Simulation summary

* CsFeSi2O6 [No. 43]: PBE energy of formation -2.24 eV per atom
* Sr2CrRuO6 [No. 148]: r2SCAN+U largest atomic moment 2.25 μB, magnetisation 0.00 T, lead of parallel spins over the best other order -235 meV per magnetic atom
* TiPtBe2 [No. 225]: r2SCAN shear modulus 81 GPa, Young's modulus 211 GPa
* Cs2KZn3As3 [P63/mmc]: r2SCAN+rVV10 calculated band gap 0.81 eV
* CrI2 [No. 148]: r2SCAN+rVV10 net moment 1.33 μB per atom
* Tl8Co3Cl14 [No. 12]: r2SCAN+U+rVV10 net moment 0.00 μB per atom
* ordered CoTe0.5Se0.5 [No. 187]: r2SCAN+rVV10 density 7.89 g/cm³, energy above competing phases 97 meV/atom, cohesive energy 3.92 eV/atom, states at Fermi level 0.53 per eV per atom
* ZrNbSn [No. 194]: r2SCAN energy of formation -0.32 eV per atom
* YO(OH) [No. 6]: r2SCAN+rVV10 hole mass in the heaviest direction 12.33 mₑ, density-of-states mass of the holes 2.09 mₑ, holes' distance to the next band at their edge 0.08 eV, holes' least distance to the next band, among the states near their edge 0.01 eV
* CaGe2 [No. 141]: r2SCAN volume 22.9 Å³ per atom
* Rb3ZnF5 [No. 123]: r2SCAN energy of formation -2.86 eV per atom
* LaCuO2 [No. 58]: PBE calculated least direct gap 2.31 eV
* Ca(OH)Br [No. 186]: rev-vdW-DF2 net moment 0.00 μB per atom
* CoSiP [Pmn21]: r2SCAN net moment 0.05 μB per atom
* Zn2PN3 [No. 44]: r2SCAN volume 10.4 Å³ per atom
* KB2H7 [No. 18]: PBE net moment 0.00 μB per atom